Simulation summary

TiMo2 (space group P-3m1) by DFT-PBEsol → mean density of states in a window of roughly ±0.2 eV centred on E_F 1.023 states/eV per atom, avg. Fermi velocity v_F 3.995 10⁵ m/s, Hill-averaged shear modulus G_H 72.50 GPa, aggregate Young's modulus Y (VRH) 195.6 GPa, elastic modulus C11 313.1 GPa, elastic modulus C12 162.3 GPa
ilmenite-type ZnSiO3 by PET-OMAD-S (machine-learned potential) → elastic modulus C44 29.54 GPa, Poisson's ratio (Voigt–Reuss–Hill average) 0.344
MgPbSnSe3 (space group P3m1) by PET-OMAD-S (machine-learned potential) → bulk modulus B_0 53 GPa
In3N2As (space group P3m1) by r2SCAN+rVV10 → computed band gap 0.00 eV
B1 MgO by HSE06@PBE → computed band gap 6.52 eV [lab value: band gap = 7.8 eV (magnesia)]
hexagonal close-packed Ag, uniaxial strain ε = +3% along [1-100] by SCC-DFTB (tight binding) → minimum optical phonon frequency ω_min at the Γ point (imaginary modes negative) 38.03 cm⁻¹
rock-salt NaCl (space group Fm-3m), +1.5% biaxial strain in the (001) plane, other dimensions held by hybrid DFT (HSE06) → computed minimum direct energy gap 6.479 eV [lab value: unstrained NaCl (NaCl type, Fm-3m): band gap = 8.5 eV]
VH2 (space group Fm-3m), on the lattice of NbH2 by DFT-PBEsol → mean density of states in a window of roughly ±0.2 eV centred on E_F 0.652 states/eV per atom, avg. Fermi velocity v_F 2.659 10⁵ m/s, maximum site-projected spin moment 0.000 Bohr magnetons